Crystal, Symmetry, System, Theory, Remark, Result
SrPtGa3, #107, -, PET-OMat-S (machine-learned potential), -, heat of formation -0.66 eV atom⁻¹
MnBi2S4, #141, "silver atom occupying a manganese lattice site (AgMn), on 1 of 4 sublattice sites", DFT-r2SCAN, -, total spin magnetic moment of the cell 4 Bohr magnetons; maximum spin magnetic moment on a single atom 4.351 Bohr magnetons
ordered NbW0.5Mo0.5Se4, #156, -, optB88-vdW, -, density of states within about 0.4 eV of the Fermi energy 0.405 states/eV per atom
Ca2PF, #59, -, HSE12, -, calculated minimum direct band gap 2.209 eV
FeCo3B4, #6, "neutral iron vacancy (VFe), 32-atom cell, chemical potentials of the pure elements", DFT-r2SCAN, -, defect formation enthalpy ΔHf 1.38 eV
Pt2Cu, -, "(0001) film, about 13 Å thick, with Au for the outermost Pt", HSE12, -, calculated bandgap 0.00 eV
delafossite CuAlO2, R-3m, "Ir substituting for Al, 1 in 7", DFT-PBEsol, -, substitution energy 6.75 eV
CsVO3(010) surface, #57, film 12.1 angstroms in thickness, DFT (LDA), -, IP 6.00 eV
Be2Ru, #194, "neutral ruthenium on the beryllium site (RuBe) (site 1 of 2), 36-atom simulation cell, Be-rich chemical potentials", DFT-HSE06, doubtful: it includes the strain energy of another functional's geometry, defect formation enthalpy ΔHf 2.92 eV
ordered BaAg2Sb0.5As1.5, #21, "lead atom occupying an arsenic lattice site (PbAs) (5-fold site), on 1 of 9 sublattice sites", SevenNet-0 (machine-learned potential), -, substitution energy 0.64 eV
low-temperature monoclinic BiPO4, -, "silicon atom occupying a phosphorus lattice site (SiP), on 1 of 4 sublattice sites", DFT-PBEsol, -, substitution energy 1.35 eV
BaBi2F12, #2, -, SevenNet-l3i5+D3(BJ) (machine-learned potential), -, heat of formation -2.36 eV atom⁻¹
ZrTiTe4, P2/m, "Ge substituting for Te (next to 1 Ti and 2 Zr), 1 in 16", HSE06+D3(BJ), doubtful: it includes the strain energy of another functional's geometry, substitution energy 2.42 eV
La2PtAl6Si4, R-3m, "(10-11) surface, 3.6 Å film", DFT-PBEsol, -, E_vac − EF 4.11 eV
La2ZnPtO6, P21/c, "(010) surface, 11.4 Å film", HISS, -, IP 6.81 eV
ordered Pt5In2.5Ga0.5, #10, -, DFT-r2SCAN, -, mean bond length at the Ga site for 12-fold coordination 2.836 Å; mean bond length at the In site for 12-fold coordination 2.885 Å